Calculated properties

Cd5TeS4 (space group I-4m2) by r²SCAN+rVV10 → bulk modulus K 58 GPa
MnCoAs (space group Pnma) by r2SCAN meta-GGA → bulk modulus K 90 GPa
Ni5Ge2 (space group P63cm) by r2SCAN meta-GGA → bulk modulus K 197 GPa
Th₂B₂C₃ (space group C2/m) by r2SCAN meta-GGA → bulk modulus K 165 GPa